Computed values

compound, space group, functional, result
barium strontium vanadium oxide (Ba2Sr3V3O13), "P-3, trigonal", r2SCAN+U, V/N 16.1 Å³ per atom
potassium lithium niobium oxide (KLi5Nb6O12), "R-3m, rhombohedral", r2SCAN, bulk modulus B 164 GPa